First-principles data

1. TiPt₂S₂Se₄ (space group P3̄m1), neutral Se-on-S antisite defect, 36-atom cell, from the pure elements: rMS-RPBEl (remark: doubtful: it includes the strain energy of another functional's geometry) energy of formation 0.20 eV
2. Sc₃TaPt₁₂ (space group P4/mmm), neutral interstitial O atom, 32-atom cell, from the pure elements: PBEsol energy of formation 1.11 eV
3. ordered TiPtGe₀.₆Si₀.₄ (space group Imm2), neutral Pt-on-Si antisite defect, 30-atom cell, from the pure elements: optB88-vdW (remark: doubtful: it includes the strain energy of another functional's geometry) energy of formation 2.30 eV
4. RbZn2BO3Br2 (space group R32), neutral Br vacancy, 36-atom cell, from the pure elements: r2SCAN+D3(BJ)-ATM (remark: doubtful: it includes the strain energy of another functional's geometry) energy of formation 4.08 eV
5. Y₆PAs₅ (space group C2/m), neutral missing As atom (site 2 of 3), 36-atom cell, from the pure elements: r2SCAN energy of formation 3.70 eV
6. TiCu₂Al₃ (space group Pm), neutral missing Cu atom (9-fold site), 24-atom cell, from the pure elements: HSE06 (remark: doubtful: it includes the strain energy of another functional's geometry) energy of formation 0.86 eV
7. NbMo3S4Se4 (space group Pmm2), neutral Se-on-Mo antisite (site 1 of 3), 24-atom cell, from the pure elements: rev-vdW-DF2 (remark: doubtful: it includes the strain energy of another functional's geometry) energy of formation 5.35 eV
8. Ba2CN2Br2 (space group C2/m), neutral Br interstitial, 28-atom cell, from the pure elements: r2SCAN+rVV10 energy of formation 0.01 eV
9. NiAgCu₂Al₆ (space group Cm), neutral missing Al atom (site 5 of 6), 30-atom cell, from the pure elements: optB88-vdW (remark: doubtful: it includes the strain energy of another functional's geometry) energy of formation 0.42 eV
10. Y3Sc2AlN6 (space group C2/m), neutral N vacancy (site 1 of 2), 36-atom cell, from the pure elements: r2SCAN+D3(BJ)-ATM energy of formation 3.77 eV
11. MgZn₆Se₅Te₂ (space group R3m), neutral missing Se atom (site 1 of 5), 42-atom cell, from the pure elements: OFR2 (remark: doubtful: it includes the strain energy of another functional's geometry) energy of formation 3.75 eV
12. ordered In₀.₄Al₀.₆P₀.₈Sb₀.₂ (space group Cm), neutral Al-on-P antisite defect (next to 1 Al and 3 In), 30-atom cell, from the pure elements: r2SCAN energy of formation 3.35 eV